Computed values

oxidative addition of H₂S to Rh(acac)(CO) to form RhH(acac)(SH)(CO) in the gas phase, acac: acetylacetonate / ωB97X-D3(BJ) / Hirshfeld charge q_Rh in reactant 1: 0.26 e / R_S–H (reacting bond in reactant 2): 1.34 Å / Mayer bond order (MBO) of the reactive S–H bond in the second reactant: 0.99 / q_Hirshfeld(S) in reactant 2: -0.13 e